First-principles data

Compound & Case & Theory & Remark & Harmonic wavenumber [cm-1] \\
\hline
2×1-reconstructed (100) face of silicon with one hydrogen atom chemisorbed on every dimer atom & loss peak (mostly the Si-H stretch of SiH bonded to three Si) in the infrared difference spectrum (after less before, reacting groups only, field normal to the surface, 20 cm-1 line width) of the step Si-H* + Hf(NEtMe)4 → Si-Hf(NEtMe)3* + HNEtMe, A_cell = 1.2 nm² & r2SCAN+rVV10 & the product may have lower forms & 2157 \\
SiO2(101) (α-cristobalite, 4.9 single silanols/nm²) & band of the O-H stretch of OH bonded to Si (the higher in wavenumber of 2 such; one mode per cell) at the reacting site after the step O-Hf(C5H5)(NMe2)2* → O-HfH(C5H5)(NMe2)* + MeN=CH2 (earlier: HfCp(NMe2)3 binds at O-H and loses NMe2 as HNMe2), A_cell = 1.6 nm² & rev-vdW-DF2 & such values missed their lab check in r2SCAN+rVV10; the product may have lower forms & 3419 \\